DFT results

Q: What does rev-vdW-DF2 give for ZrTe$_2$ (zirconium(IV) telluride) in P6$_3$/mmc?
A: The energy relative to the R$\bar{3}$m phase is 94.83 meV/atom.

Q: What does RPA@r²SCAN give for AuBa₂N in R3m?
A: The energy relative to the R$\bar{3}$m phase is 0.95 meV/atom.

Q: What does PBEsol+D3(BJ) give for bcc elemental phosphorus (remark: doubtful: it includes the strain energy of another functional's geometry)?
A: The energy relative to the R$\bar{3}$m phase is 444.4 meV/atom.

Q: What does optB88-vdW give for MnCo$_3$ in P6$_3$/mmc (remark: doubtful: it includes the strain energy of another functional's geometry)?
A: The energy relative to the R$\bar{3}$m phase is 10.30 meV/atom.

Q: What does MS2 give for AgBiTe2 in R-3m (started as P-3m1) (remark: doubtful)?
A: The energy relative to the R$\bar{3}$m phase is -6.30 meV/atom.

Q: What does DFT (r2SCAN) give for BS (boron monosulfide) in P6$_3$/mmc (remark: doubtful: it includes the strain energy of another functional's geometry)?
A: The energy relative to the R$\bar{3}$m phase is 1437 meV/atom.

Q: What does RPA@r²SCAN give for HfSTe in P2$_1$/m?
A: The energy relative to the R$\bar{3}$m phase is -10.66 meV/atom.

Q: What does WC give for SnSb$_3$ in Pmm2 (remark: doubtful: it includes the strain energy of another functional's geometry)?
A: The energy relative to the R$\bar{3}$m phase is 14.66 meV/atom.